DFT results

AsIn3Sb2 [P3m1] was studied in WC, where its density of states within about 0.4 eV of the Fermi energy equals 0.056 states/eV per atom.

Within SCAN, AuCu3-type Sn3Th [Pm-3m] is found to have a density of states within about 0.4 eV of the Fermi energy of 0.665 states/eV per atom.

Within PBE, Ge2PdPt [Pmn21] is found to have a density of states within about 0.4 eV of the Fermi energy of 0.294 states/eV per atom.

Within SCAN, Au2Ni2Pd2InGe [P3m1] (1 + 1 superlattice) (remark: doubtful) is found to have a density of states within about 0.4 eV of the Fermi energy of 0.737 states/eV per atom.

Within PW91, FeNiPt2 [P4/mmm] is found to have a density of states within about 0.4 eV of the Fermi energy of 0.861 states/eV per atom, a DOS spin polarization near E_F of -50.21 % and a max. atomic spin moment m_s of 3.227 μB.

Within rSCAN, gold [Fm-3m] is found to have a density of states within about 0.4 eV of the Fermi energy of 0.269 states/eV per atom, an unscreened plasma energy averaged over polarisation directions of 9.126 eV and a mean ρ_0 × λ over crystal directions of 8.547 10⁻¹⁶ Ω m². Experiment gives it a plasma energy of 9 eV (Drude, interband term separate).

C4MoSi2W [P3m1] (2/2 superlattice) was studied in PBE+SOC, where its density of states within about 0.4 eV of the Fermi energy equals 0.422 states/eV per atom.

Within PBEsol, ClLiNTa [P-6m2] (remark: doubtful) is found to have a density of states within about 0.4 eV of the Fermi energy of 0.405 states/eV per atom.

ZrNbN2 [P4/mmm] was studied in LDA, where its density of states within about 0.4 eV of the Fermi energy equals 0.415 states/eV per atom.

Within PBE, BiPt2Sn [P-6m2] is found to have a density of states within about 0.4 eV of the Fermi energy of 0.434 states/eV per atom.

Within PBE, BaSrPt2As2 [P-6m2] (2 + 2 superlattice) (remark: doubtful: differences from other cells or methods may come from unequal k-meshes, smearings or other settings) is found to have a density of states within about 0.4 eV of the Fermi energy of 0.559 states/eV per atom.

IrPt [R-3m] (2/2 superlattice) was studied in PBEsol, where its density of states within about 0.4 eV of the Fermi energy equals 1.186 states/eV per atom, its unscreened plasma energy averaged over polarisation directions equals 7.954 eV, its ω_p (basal plane) equals 8.324 eV, its c-axis Drude plasma frequency equals 7.155 eV, its mean ρ_0 × λ over crystal directions equals 4.510 10⁻¹⁶ Ω m² and its ab-plane ρ × λ equals 4.031 10⁻¹⁶ Ω m².

GeSi7Ta2W2 [Imm2] (1/1 superlattice) was studied in PBE, where its density of states within about 0.4 eV of the Fermi energy equals 0.245 states/eV per atom.

Within r2SCAN, Si2TaZr [Pmn21] is found to have a density of states within about 0.4 eV of the Fermi energy of 0.419 states/eV per atom.

Pb2Pt3STe [R3m] was studied in PBE, where its density of states within about 0.4 eV of the Fermi energy equals 0.300 states/eV per atom.

Within PBE+D3(BJ), Hf2S2SeTe [P3m1] is found to have a density of states within about 0.4 eV of the Fermi energy of 0.166 states/eV per atom.

Within r2SCAN, InSn [P4/mmm] (1/1 superlattice) is found to have a density of states within about 0.4 eV of the Fermi energy of 0.487 states/eV per atom, an unscreened plasma energy averaged over polarisation directions of 10.10 eV, an ω_p (basal plane) of 10.30 eV, a c-axis Drude plasma frequency of 9.697 eV, a mean ρ_0 × λ over crystal directions of 7.211 10⁻¹⁶ Ω m² and an ab-plane ρ × λ of 7.002 10⁻¹⁶ Ω m².

TiGaAl2Sb4 [P-4m2] was studied in rVV10 (remark: doubtful), where its density of states within about 0.4 eV of the Fermi energy equals 0.425 states/eV per atom and its DOS spin polarization near E_F equals 80.22 %.

Within LDA, C2CdSe2Ti2Zn [Pmm2] (1/1 superlattice) is found to have a density of states within about 0.4 eV of the Fermi energy of 0.174 states/eV per atom.

AgCu2In [P4/mmm] was studied in PBE, where its density of states within about 0.4 eV of the Fermi energy equals 0.268 states/eV per atom.

Cu2NbRu2TaTi2 [Pmm2] (2/2 superlattice) was studied in PBEsol, where its density of states within about 0.4 eV of the Fermi energy equals 0.719 states/eV per atom.

Within optB88-vdW, Pt2NiPdGe4 [P21] (2 + 2 superlattice) is found to have a density of states within about 0.4 eV of the Fermi energy of 0.364 states/eV per atom.

Within PBE, AsPt6Sb [P4/nmm] (2/2 superlattice) is found to have a density of states within about 0.4 eV of the Fermi energy of 0.471 states/eV per atom.

Within LDA, B2FeNi [Amm2] is found to have a density of states within about 0.4 eV of the Fermi energy of 0.515 states/eV per atom, a DOS spin polarization near E_F of -4.95 % and a max. atomic spin moment m_s of 0.458 μB.

Within r2SCAN, B2CHf2Zr [P3m1] is found to have a density of states within about 0.4 eV of the Fermi energy of 0.381 states/eV per atom.

TiW2 [Fmmm] was studied in r²SCAN+rVV10, where its density of states within about 0.4 eV of the Fermi energy equals 0.878 states/eV per atom.

Within PBE, C2Hf3N2Zr3 [R3] (1/1 superlattice) is found to have a density of states within about 0.4 eV of the Fermi energy of 0.581 states/eV per atom.

C2MoTi2W [P3m1] (1/1 superlattice) was studied in r2SCAN, where its density of states within about 0.4 eV of the Fermi energy equals 0.433 states/eV per atom.

CPbSiSn [Pm] (4/4 superlattice) was studied in r²SCAN+D3(BJ), where its density of states within about 0.4 eV of the Fermi energy equals 0.160 states/eV per atom.

WMoP2SbAs [Pm] (2 + 2 superlattice) was studied in rSCAN, where its density of states within about 0.4 eV of the Fermi energy equals 0.326 states/eV per atom.

Fe4MnPd2Pt [Pmmm] (1/1 superlattice) was studied in PBE, where its density of states within about 0.4 eV of the Fermi energy equals 1.062 states/eV per atom, its DOS spin polarization near E_F equals -31.67 % and its max. atomic spin moment m_s equals 3.055 μB.

Within PBE, CuGe2Ni2 [Pmma] is found to have a density of states within about 0.4 eV of the Fermi energy of 0.481 states/eV per atom.